rhombohedral TlSbF6 (R-3, no. 148) was studied in r2SCAN+rVV10, where its hole self-trapping energy equals 0.98 eV and its depth of the self-trapped hole's level equals 2.54 eV. Within r2SCAN+U, Gd2FeSbO7 (Imma) is found to have a bulk modulus of 185 GPa. Within DFT (r2SCAN), triclinic Hf26O49Se3 (P1, no. 1) is found to have a shear modulus of 88 GPa and a Young's modulus of 226 GPa. Within DFT (r2SCAN), the (0001) rhombohedral NiPd surface (R-3m, no. 166) is found to have a work function of 4.78 eV.